Calculated properties

When InGaSSe2 in Cc is calculated with HSE06, the theoretical Eg is 2.09 eV.
We ran r2SCAN on CsNO3 in Pmmn (-1% biaxial strain in the (100) plane) and found that its frequency of the lowest Γ-point optical mode (negative values denote imaginary frequencies) is 43.50 cm-1, its mean high-frequency relative permittivity is 2.424 and its orientationally averaged refractive index in the long-wavelength limit is 1.557. When unstrained CsNO3 (hexagonal, P31) is measured, the refractive index is 1.55.
We ran HSE06+BSE on Ba2MgS2Br2 in I4/mmm (+2% (100) biaxial strain, out-of-plane dimension fixed) and found that its exciton binding energy (lowest direct state) is 0.518 eV and its n(589 nm) with excitonic effects is 2.167.
We ran r2SCAN-L on MoV2S6 in R-3 and found that its average DOS within approximately ±0.2 eV of the Fermi level is 0.647 states/eV per atom.